{"compound": "La-Ni-Ga compound La₂NiGa₆", "space_group": "Fm3̄m", "method": "OFR2", "remark": "doubtful: it includes the strain energy of another functional's geometry", "formation energy from the elements [eV per atom]": -0.61}
{"compound": "W-Ni-Ir-Co compound WNiIrCo", "space_group": "Ama2", "method": "AM05", "remark": "doubtful: it includes the strain energy of another functional's geometry", "formation energy from the elements [eV per atom]": -0.16}
{"compound": "Mo-Ni compound MoNi₅", "space_group": "F4̄3m", "method": "MACE-MPA-0 (machine-learned potential)", "formation energy from the elements [eV per atom]": 0.02}
{"compound": "In₄Au₈Bi₃Sb (indium gold bismuth antimonide)", "space_group": "Fmm2", "method": "PET-OMat-S (machine-learned potential)", "formation energy from the elements [eV per atom]": -0.14}
{"compound": "Mn-Cr-Pt compound Mn₃CrPt₁₂", "space_group": "Im3̄m", "method": "GGA-PBEsol", "formation energy from the elements [eV per atom]": -0.29}
{"compound": "Ta-Re-Mn compound Ta₂ReMn", "space_group": "Pmma", "method": "GGA-PBEsol", "formation energy from the elements [eV per atom]": -0.31}
{"compound": "Si3Ge5O16", "space_group": "P1", "method": "GGA-PBEsol", "formation energy from the elements [eV per atom]": -2.09}
{"compound": "HfTiCu", "space_group": "I4mm", "method": "HSE", "remark": "doubtful: it includes the strain energy of another functional's geometry", "formation energy from the elements [eV per atom]": -0.09}
{"compound": "Sc₅ZrP₆ (scandium zirconium phosphide)", "space_group": "C2/m", "method": "r2SCAN+SOC", "remark": "doubtful: it includes the strain energy of another functional's geometry", "formation energy from the elements [eV per atom]": -1.70}
{"compound": "Al10AsP7Sb2", "space_group": "Pm", "method": "GGA-PBEsol", "formation energy from the elements [eV per atom]": -0.29}
{"compound": "Hf-Ta-Fe compound Hf₃TaFe₄", "space_group": "P4/mmm", "method": "GGA-PBEsol", "formation energy from the elements [eV per atom]": -0.30}
{"compound": "Cr8BC3", "space_group": "P422", "method": "TPSS", "remark": "doubtful: it includes the strain energy of another functional's geometry", "formation energy from the elements [eV per atom]": -0.10}
{"compound": "Pd-Ni-Ag-Sn compound Pd₆NiAg₂Sn₃", "space_group": "C2/m", "method": "r²SCAN", "remark": "doubtful: it includes the strain energy of another functional's geometry", "formation energy from the elements [eV per atom]": -0.31}
{"compound": "Mn₃B₄ (manganese boride)", "space_group": "Immm", "experiment": "formation enthalpy -236.4 kJ/mol, or -0.35 eV/atom (orthorhombic, 298 K)", "method": "GGA-PBEsol", "formation energy from the elements [eV per atom]": -0.46}
{"compound": "Mg-Rh-Cu-Hg compound Mg₁₅Rh₃CuHg₂", "space_group": "C2/m", "method": "GGA-PBEsol", "formation energy from the elements [eV per atom]": -0.20}
{"compound": "Al4PAs3", "space_group": "P3m1", "method": "SCAN+rVV10", "remark": "doubtful: it includes the strain energy of another functional's geometry", "formation energy from the elements [eV per atom]": -0.61}